CH3CHOH on Ir(111) in the presence of preadsorbed EtCp (1.9 ligands/nm²), simulation cell of 1.61 nm² in the surface plane by rev-vdW-DF2 -> closest C(ads)–Ir(surf) contact 2.10 Å, C–H bond length in the adsorbate 1.10 Å, d(C–C) in the adsorbate 1.52 Å, C–O bond length in the adsorbate 1.48 Å, O–H bond length in the adsorbate 0.99 Å